MgAlO(BO$_{3}$) in Pnma / r2SCAN+U, scaled to measurement / r2SCAN+U-derived photon energy of Mn(II) emission 1.70 eV
ordered Mg$_{0.75}$Zn$_{0.25}$O in R$\bar{3}$m / r2SCAN+U, scaled to measurement / r2SCAN+U-derived photon energy of Mn(II) emission 1.73 eV
MgZnSiO$_{4}$ in Pnma / r2SCAN+U, scaled to measurement / r2SCAN+U-derived photon energy of Mn(II) emission 1.92 eV
MgBe$_{2}$F$_{6}$ in I4/mmm / r2SCAN+U, scaled to measurement / r2SCAN+U-derived photon energy of Mn(II) emission 2.48 eV
SrCaBN$_{2}$F in Pnma / r2SCAN+U, scaled to measurement / r2SCAN+U-derived photon energy of Mn(II) emission 2.08 eV
Mg$_{3}$HgB$_{6}$O$_{13}$ in Cmm2 / r2SCAN+U, scaled to measurement / r2SCAN+U-derived photon energy of Mn(II) emission 2.38 eV
LiZnScO3 in Pnma / r2SCAN+U, scaled to measurement / r2SCAN+U-derived photon energy of Mn(II) emission 1.61 eV
SrMgSn2O6 in R-3 / r2SCAN+U, scaled to measurement / r2SCAN+U-derived photon energy of Mn(II) emission 2.02 eV
CaTh(PO$_{4}$)$_{2}$ in P2$_{1}$, ion: Mn2+, site: Ca / r2SCAN+U, scaled to measurement / r2SCAN+U-derived photon energy of Mn(II) emission 2.22 eV
SrMgB$_{2}$O$_{5}$ in P2$_{1}$/c / r2SCAN+U, scaled to measurement / r2SCAN+U-derived photon energy of Mn(II) emission 1.95 eV
Rb3Mg4Au3Sb2O12 in C2/m / r2SCAN+U, scaled to measurement / r2SCAN+U-derived photon energy of Mn(II) emission 1.63 eV
CdSiF$_{6}$ in R$\bar{3}$ / r2SCAN+U, scaled to measurement / r2SCAN+U-derived photon energy of Mn(II) emission 2.31 eV
MgBe4O5 in I-4 / r2SCAN+U, scaled to measurement / r2SCAN+U-derived photon energy of Mn(II) emission 2.31 eV
brucite Mg(OH)$_{2}$ in P$\bar{3}$m1 / r2SCAN+U, scaled to measurement / r2SCAN+U-derived photon energy of Mn(II) emission 1.66 eV
CaPbMgWO$_{6}$ in Pc / r2SCAN+U, scaled to measurement / r2SCAN+U-derived photon energy of Mn(II) emission 1.64 eV
Li$_{2}$CaGeO$_{4}$ in I$\bar{4}$2m / r2SCAN+U, scaled to measurement / r2SCAN+U-derived photon energy of Mn(II) emission 2.29 eV
PbFCl-type SrIF / r2SCAN+U, scaled to measurement / r2SCAN+U-derived photon energy of Mn(II) emission 1.97 eV
Sr$_{2}$SiAs$_{2}$TeO$_{12}$ in C2/m / r2SCAN+U, scaled to measurement / r2SCAN+U-derived photon energy of Mn(II) emission 2.56 eV
Li$_{7}$Mg$_{8}$Zn$_{18}$Ga$_{7}$O$_{40}$ in P1, ion: Mn2+, site: Mg / r2SCAN+U, scaled to measurement / r2SCAN+U-derived photon energy of Mn(II) emission 2.37 eV
Zn$_{2}$TiGeO$_{6}$ in R3 / r2SCAN+U, scaled to measurement / r2SCAN+U-derived photon energy of Mn(II) emission 1.89 eV
Ag2ZnBr4 in Fd-3m / r2SCAN+U, scaled to measurement / r2SCAN+U-derived photon energy of Mn(II) emission 2.46 eV
olivine-type CaYGaO$_{4}$, ion: Mn2+ / r2SCAN+U, scaled to measurement / r2SCAN+U-derived photon energy of Mn(II) emission 1.73 eV
Mg5S6 in R-3m / r2SCAN+U, scaled to measurement / r2SCAN+U-derived photon energy of Mn(II) emission 1.88 eV
SrLaZnTaO6 in P21 / r2SCAN+U, scaled to measurement / r2SCAN+U-derived photon energy of Mn(II) emission 1.64 eV
Ca$_{3}$CdF$_{8}$ in Pm$\bar{3}$m / r2SCAN+U, scaled to measurement / r2SCAN+U-derived photon energy of Mn(II) emission 2.37 eV
SrSO$_{4}$ in Cmcm, ion: Mn2+ / r2SCAN+U, scaled to measurement / r2SCAN+U-derived photon energy of Mn(II) emission 2.54 eV
Ba$_{2}$SrMgTa$_{2}$O$_{9}$ in P3m1 / r2SCAN+U, scaled to measurement / r2SCAN+U-derived photon energy of Mn(II) emission 1.65 eV
ordered Na$_{0.25}$Li$_{0.75}$MgSbO$_{4}$ in I$\bar{4}$2d / r2SCAN+U, scaled to measurement / r2SCAN+U-derived photon energy of Mn(II) emission 1.50 eV
MgBe$_{2}$(PO$_{4}$)$_{2}$ in C2/c / r2SCAN+U, scaled to measurement / r2SCAN+U-derived photon energy of Mn(II) emission 2.34 eV
Mg$_{2}$AuI$_{5}$ in C2/m, ion: Mn2+ / r2SCAN+U, scaled to measurement / r2SCAN+U-derived photon energy of Mn(II) emission 1.83 eV
NaSr(BF4)(SO4) in Pmmn / r2SCAN+U, scaled to measurement (remark: relaxed in a mixed state, so perhaps too high) / r2SCAN+U-derived photon energy of Mn(II) emission 2.50 eV
anhydrite (CaSO$_{4}$) / r2SCAN+U, scaled to measurement / r2SCAN+U-derived photon energy of Mn(II) emission 2.56 eV